crystal  space group  system  functional  DOS near EF (about ±0.4 eV) [states/eV per atom]
Sc3NiZn2  C2/m  Pt substituting for Ni, 1 in 4  PBEsol  0.741